Calculated properties

Q: What does r²SCAN+rVV10 with HSE06 band edges give for a SrTiO3(110)/CeO2(110) heterostructure?
A: The valence offset (film less substrate) is 0.0859 eV and the conduction offset (film less substrate) is -0.0561 eV.

Q: What does r²SCAN+rVV10 with HSE06 band edges give for Pm-3m HoRh(110) on P63mc AlN(11-20), fit 2 (remark: this method failed a lab check: a barrier's change between two metals on one substrate; 4f levels left out)?
A: The electron barrier is 2.45 eV and the hole barrier is 3.19 eV.

Q: What does r²SCAN with hybrid band edges give for amorphous ScTaO4 on GaN (remark: a learned potential made the glass; this method failed a lab check: barrier for electrons)?
A: The electron barrier is 1.58 eV.

Task: estimate the r²SCAN+rVV10 result for the SnO2(100)/ScVO4(110) interface, lattice match 2.
Answer: work of separation 1.95 J/m², shortest distance across 2.01 Å and interface dipole 0.752 eV

Task: estimate the a learned potential, on a structure that the potential relaxed and DFT didn't result for Ti3Ru4Bi2 (I4/mmm).
Answer: volume by a learned potential, on a structure that it relaxed and DFT didn't 17.29 Å³ per atom, formation energy by a learned potential, on a structure that it relaxed and DFT didn't -0.459 eV per atom and energy above rivals by a learned potential, on a structure that it relaxed and DFT didn't 60 meV per atom

Q: What does HSE06 + SOC give for a Si0.78125Ge0.21875/Si heterostructure (substrate: Si0.78125Ge0.21875(001))?
A: The electron barrier from the first layer into the second is -0.180 eV, the hole barrier from the first layer into the second is 0.122 eV, the theoretical first layer's gap is 1.04 eV and the theoretical second layer's gap is 0.979 eV.

Q: What does r²SCAN+rVV10 give for P-4m2 Si3Ge(210) [diamond structure (310)] on Fm-3m SrS(100)?
A: The work of separation is 0.587 J/m², the shortest distance across is 2.29 Å and the interface dipole is 1.72 eV.

Q: What does r²SCAN+rVV10 give for the TaSi2(10-10)/CaF2(110) interface (remark: this method failed a lab check: work of separation)?
A: The work of separation is 1.26 J/m².